Formula & Symmetry & Case & Functional & Remark & Result \\
\hline
the gas-phase reaction GeH3(OSiMe3) → GeH2 + SiMe3(OH) & - & - & r2SCAN-D4//PBE0-D3(BJ) & not checked against measurements & reaction enthalpy at 298 K 196.2 kJ/mol \\
cubic indium arsenide & F-43m & 90° Shockley partial dislocation, Burgers vector 1/6⟨112⟩, line along ⟨110⟩, glide plane (111), core structure: glide set, with the single-period reconstruction, dipole array with cores 21 Å apart & r2SCAN meta-GGA & not checked against measurements & shortest In-As bond (at the In core) 2.60 Å; longest In-As bond (at the In core) 2.75 Å; In-In bond length (at the In core) 2.84 Å \\
polar Pca2₁ HfO$_{2}$ with cation-site fractions of 12.5% Ga and 12.5% Ta & - & stress-free, one quasi-random Hf24Ga4Ta4O64 cell, uniform polarization reversal with oxygen crossing the cation planes, through Pbcm & DFT (PBEsol) & the same calculation in r2SCAN+rVV10 missed its lab check; real films switch at far lower fields & intrinsic coercive field from the path's steepest slope (forward) 14.9 MV/cm; intrinsic coercive field from the path's steepest slope (backward) 14.4 MV/cm \\
SiMe3Cl adsorbed on bare GaAs(110) & - & coverage 0.74 per nm², intact & RPBE-D3//r2SCAN+rVV10 & the same calculation in r2SCAN+rVV10 missed its lab check & adsorption energy (negative if bound) -0.47 eV \\
YMgZn & P-62m & r2SCAN structure & r2SCAN + Boltzmann transport with a constant mean free path & not checked against measurements & transverse orbital magnetoresistance Δρ/ρ (averaged over three axes, with field times mean free path at 100 T nm) 2.8 %; transverse orbital magnetoresistance Δρ/ρ (averaged over three axes, with field times mean free path at 1000 T nm) 60 %; longitudinal orbital magnetoresistance Δρ/ρ (averaged over three axes, with field times mean free path at 100 T nm) 1.4 %; longitudinal orbital magnetoresistance Δρ/ρ (averaged over three axes, with field times mean free path at 1000 T nm) 27 % \\
a C dangling bond (backed by three Si, a C adatom over a second-layer C) near the interface of nitrided SiO2 on the polar faces of 4H-SiC & - & 0.5 Å into the amorphous SiO2 from interface 1, the Si face, (0001), of 4H-SiC against nitrided SiO2, total charge +1, reaction: C-H + H on an anion → bare C + H2 & HISS & one path at one site in one model; the bonds that change differ from those named; an end point may not be fully relaxed; the same calculation in HSE06 missed its lab check & energy of the final state relative to the neutral dangling bond alone, H2 in the gas and a hole at the valence edge of 4H-SiC -2.92 eV \\
bare monoclinic HfO2(001) & - & etch step CF4(g) → CF3 (on 1 Hf and 1 O) + F (on 2 Hf) (CF4 breaking its C-F bond), 1.06 nm² cell & transition-state theory on HSE06-D3(BJ)//r2SCAN+rVV10 & not checked against measurements; the surface is metastable, as it has a lower form & log10 of the rate of crossing the barrier in s⁻¹ (from the gas at 1 Torr, per free site, 25 °C) -26.0; log10 of the rate of crossing the barrier in s⁻¹ (from the gas at 1 Torr, per free site, 250 °C) -14.0; log10 of the rate of crossing the barrier in s⁻¹ (from the gas at 1 Torr, per free site, 600 °C) -7.4; log10 of the rate constant of crossing the barrier in s⁻¹ (from the adsorbed state, 25 °C) -18.8; log10 of the rate constant of crossing the barrier in s⁻¹ (from the adsorbed state, 250 °C) -5.6 \\
a-InGaZnO$_{4}$ obtained at a quenching rate of 270 K ps⁻¹ & - & Ga atom (bonded to 5 O at 1.85 to 2.12 Å), defect-free, quenched sample 8 & HSE06 on r2SCAN geometries & such values missed their lab check; a learned potential made the glass & quadrupole coupling C_Q of ⁷¹Ga -30.4 MHz \\
CH$_{3}$CH$_{2}$CH$_{3}$* on Al/Ni-terminated NiAl(110) & - & - & rev-vdW-DF2 & - & C-C bond length within the adsorbate 1.52 Å \\
amorphous mixed oxide of indium, gallium and zinc in the atomic proportions 3:1:1 & - & O atom (bonded to 1 Ga and 2 Zn; to 1 In, 1 Ga and 2 Zn without the defect; 3.01 Å from the defect) at an O vacancy (charge 0; the missing O was bonded to 2 In and 1 Zn; nearest metals In at 1.7 Å, Zn at 1.8 Å, In at 1.9 Å, In at 3.3 Å and Zn at 3.3 Å) & LAK on r2SCAN geometries & such values missed their lab check; a learned potential made the glass; it may ionize in a larger cell; includes a lasting rearrangement of the glass & quadrupole coupling C_Q of ¹⁷O -3.57 MHz \\
gaseous InF3(C2H4) & - & name: (ethylene)trifluoroindium & binary-encounter-Bethe (BEB) theory on Hartree-Fock orbitals with an ωB97M-V threshold & not checked against measurements & total electron-impact ionization cross section at 200 eV 9.48 Å²; total electron-impact ionization cross section at 500 eV 6.21 Å²; total electron-impact ionization cross section at 1000 eV 3.95 Å² \\
the aqueous cleavage of the Si-O bond of Si(OH)2F-OH by HF with H3O⁺ & - & 3 further explicit waters, etchant at 1 mol/L, its parts already together, associative path & r2SCAN-D4/SMD//B3LYP-D4 & this method missed its lab check & Gibbs energy of the reactant complex relative to the separated reactants (25 °C) 18.4 kJ/mol; Gibbs energy of the first transition state relative to the separated reactants (Si-F forms and H transfer, 25 °C) 43.7 kJ/mol; Gibbs energy of the first intermediate relative to the separated reactants (adduct, 25 °C) 25.4 kJ/mol; Gibbs energy of the second intermediate relative to the separated reactants (adduct, 25 °C) 12.4 kJ/mol; Gibbs energy of the third transition state relative to the separated reactants (Si-O breaks, 25 °C) 24.4 kJ/mol; Gibbs energy of the product complex relative to the separated reactants (25 °C) 0.1 kJ/mol \\
cubic indium phosphide & F-43m & in compression along [110], other stresses relaxed & DFT (PBEsol) & - & true compressive stress (at 12% compressive strain) 12.9 GPa \\
Si(100)-(2×1), with one F on each dimer atom & - & one impact of a neutral 15 eV Ar atom, incident along the normal, aimed at a point 0.1 Å from the highest Si atom, on a line that passes 0.59 Å from F 1.5 Å above the top and 0.10 Å from Si at the top, slab at 0 K, depths below the host's highest atom, negative above it & r2SCAN molecular dynamics & one trajectory, not a mean & kinetic energy of the slab (at 328.4 fs) 4.27 eV \\
clean (111) surface of bixbyite Y$_{2}$O$_{3}$ & - & reaction Y* + TaCl5(g) → [1 Ta in Y's place, with 2 Cl adsorbed]* + YCl3(g) at a top Y atom (originally bonded to 5 O), 1.94 nm² cell & RPBE//r2SCAN+rVV10 & not checked against measurements & reaction energy of the conversion -4.27 eV \\
amorphous Si2N2O & - & reaction Si-N + HF → Si-F + H-N of one molecule with one Si-N bond, at one 1.73 Å bond picked for a low transition state, with the attacked Si bonded to 3 O and 1 N, and the leaving N to 3 Si at angles of 116° and 123° to the bond, in the product & r2SCAN+rVV10 & a learned potential made the glass; the attacked bond doesn't fully break & distance from the attacked Si to the leaving N 1.93 Å; distance from the attacked Si to the molecule's F 1.70 Å; distance from the molecule's F to the transferred H 2.06 Å; distance from the leaving N to the transferred H 1.03 Å \\
gas-phase dissociative electron attachment e⁻ + MnMe(CO) → Mn(CO)⁻ + CH3 & - & - & PBE0-D3(BJ)//ωB97X-D3(BJ) & not checked against measurements; a structure keeps a stray imaginary mode & thermochemical threshold energy at 0 K 1.89 eV \\
phosphorus impurity at the CSL Σ3 (111)[1-10] symmetric tilt boundary in face-centred cubic iridium & - & one solute atom per 0.77 nm² & r2SCAN meta-GGA & not checked against measurements & free-surface segregation energy from a substitutional site in bulk Ir (negative if bound) (solute left where the cleavage finds it) -1.81 eV \\
acetone adsorbed on fluorinated α-Al2O3(0001), with 15.3 bridging F per nm² & - & coverage 0.73 per nm², intact & r2SCAN+rVV10 & not checked against measurements & adsorption energy (negative if bound) -0.34 eV \\
single gas-phase pair of neutral He and Au atoms & - & lowest electronic state found, classical scattering by the repulsive part of the potential, by centre-of-mass energy & scalar-relativistic Hartree-Fock & not checked against measurements & momentum-transfer cross section (at 100 eV) 1.74 Å²; momentum-transfer cross section (at 300 eV) 0.930 Å²; momentum-transfer cross section (at 1000 eV) 0.408 Å²; momentum-transfer cross section (at 3000 eV) 0.163 Å² \\
gaseous MoCl4(NCMe)2⁺ & - & doublet, cation of: bis(acetonitrile)tetrachloromolybdenum & ωB97X-D3(BJ) & - & zero-point energy 2.753 eV \\
cubic scandium trialuminide & Pm-3m & isolated [100] wire in vacuum, 1.73 nm in diameter,, 56 atoms per repeat, as Al42Sc14 & r2SCAN meta-GGA & not checked against measurements & excess energy over the bulk crystal (0 K) 0.407 eV/atom; excess energy per nominal surface area (0 K) 1.65 J/m² \\
wurtzite AlN with Lu on 16.7% of the cation sites & - & (0001) film at -1% biaxial strain, one quasi-random Al40Lu8N48 cell, single domain & r2SCAN+rVV10 & - & clamped-ion piezoelectric constant e33 -0.53 C/m²; internal-strain part of the piezoelectric constant e33 2.14 C/m²; clamped-ion elastic constant C33 431 GPa \\
an O vacancy near the interface of amorphous Al2O3 on amorphous InGaZnO4 & - & 1.6 Å into the amorphous InGaZnO4 from interface 2, at a site bonded to 2 In + 2 Zn & HISS & one site in one model; a metastable level in HSE06; the glass itself may hold the carrier; includes a wider rearrangement of the stack; the same calculation in HSE06 missed its lab check & transition level above valence band of amorphous InGaZnO4 (+1/0) 2.81 eV \\